PbMg₂SiAs₄ in I4̄; CAM-B3LYP; lowest optical phonon at the zone centre (negative if imaginary): 76.77 cm⁻¹
KCsS in P4₂/mmc; DFT-r2SCAN; lowest optical phonon at the zone centre (negative if imaginary): 49.50 cm⁻¹